Q: What does HSE06 hybrid DFT give for the vanadium substitutional V_Pt in free-standing ML 1T-PtSe2 (remark: such sites, shapes and spins missed their lab check)?
A: The distance from the V atom to its nearest neighbour, Se (charge -1) is 2.58 Å and the Bader charge of the V atom (charge -1) is 1.47 e.

Q: What does HSE06 hybrid DFT give for a vanadium-for-tungsten substitution paired with an adjacent hydrogen adatom in free-standing 2H-phase monolayer WSe2 (remark: the same atoms are lower as another defect; such sites, shapes and spins missed their lab check)?
A: The distance from the V atom to its nearest neighbour, Se (charge -1) is 2.45 Å, the Bader charge of the V atom (charge -1) is 1.29 e, the distance from the H atom to its nearest neighbour, Se (charge -1) is 1.50 Å, the height of the H atom above the sheet's outer atomic plane (charge -1) is 1.10 Å and the Bader charge of the H atom (charge -1) is -0.09 e.